Simulation summary

compound & system & theory & remark & result \\
\hline
amorphous InGaZnO4 (a-InGaZnO4) & O atom (bonded to 2 In and 1 Ga; 3.88 Å from the defect) at an O vacancy (charge 0; the missing O was bonded to 3 In and 1 Ga; nearest metals In at 1.7 Å, In at 2.2 Å, Ga at 2.2 Å, In at 2.3 Å and Ga at 3.5 Å) & LAK on r2SCAN geometries & such values missed their lab check; a learned potential made the glass; it may ionize in a larger cell & nuclear quadrupole coupling constant C_Q of ¹⁷O 4.53 MHz \\
gas-phase reaction Ti(N(CH3)2)4 + Si(OH)(NH2)3 → Ti(OSi(NH2)3)(N(CH3)2)3 + HN(CH3)2 & second reactant: a molecular model of a silanol on nitride; surface modeled: silicon nitride & transition-state theory with Eckart tunneling on PBE0-D3(BJ)//ωB97X-D3(BJ) & not checked against measurements; overstated, as the saddle lies below the reactants & log10 k at 100 °C (high-pressure limit, k in cm³ molecule⁻¹ s⁻¹) -14.5; log10 k at 200 °C (high-pressure limit, k in cm³ molecule⁻¹ s⁻¹) -15.0; log10 k at 300 °C (high-pressure limit, k in cm³ molecule⁻¹ s⁻¹) -15.3; log10 k at 400 °C (high-pressure limit, k in cm³ molecule⁻¹ s⁻¹) -15.5 \\